When the reaction Ru(EtCp)(dmpd)* + O* → Ru(CH3C(CH)CHC(CH2)CH3)(EtCp)* + OH* on Ru(0001) (dmpd: 2,4-dimethylpentadienyl) is calculated with rev-vdW-DF2, the breaking C-H bond distance at the TS is 1.44 Å, the hydrogen-oxygen distance in the activated complex (bond being formed) is 1.24 Å, the magnitude of the TS imaginary frequency with the slab atoms held fixed is 1378 1/cm, the net Bader charge of the adsorbate at the transition state is -0.64 e and the change in forward activation energy on including zero-point energy is -0.12 eV.

We ran rev-vdW-DF2 on the reaction Rh(EtCp)(cod)* + O* → Rh(cyclo[C(CHCH3)CHCHCHCH])(cod)* + OH* on Rh(111) (cod: 1,5-cyclooctadiene) (remark: the barrier may be too low, as DFT didn't follow the whole path) and found that its breaking C-H bond distance at the TS is 1.49 Å, its hydrogen-oxygen distance in the activated complex (bond being formed) is 1.10 Å, its magnitude of the TS imaginary frequency with the slab atoms held fixed is 645 1/cm, its net Bader charge of the adsorbate at the transition state is -0.45 e and its change in forward activation energy on including zero-point energy is -0.16 eV.

We ran rev-vdW-DF2 on the surface reaction cyclo[CH2CH2CH2CH2CH2CH](ads) → cyclo[CH2CH2CH2CH2CHCH](ads) + H(ads) on Mo(110) and found that its breaking C-H bond distance at the TS is 1.50 Å, its magnitude of the TS imaginary frequency with the slab atoms held fixed is 886 1/cm, its net Bader charge of the adsorbate at the transition state is -0.65 e and its change in forward activation energy on including zero-point energy is -0.16 eV.

When the surface reaction CH2C* + O* ⟶ CHC* + OH* on the Ir(211) slab is calculated with rev-vdW-DF2 (remark: a lower path, on which other bonds change too, may exist), the breaking C-H bond distance at the TS is 1.62 Å, the hydrogen-oxygen distance in the activated complex (bond being formed) is 1.09 Å, the magnitude of the TS imaginary frequency with the slab atoms held fixed is 504 1/cm, the net Bader charge of the adsorbate at the transition state is -0.93 e and the change in forward activation energy on including zero-point energy is -0.14 eV.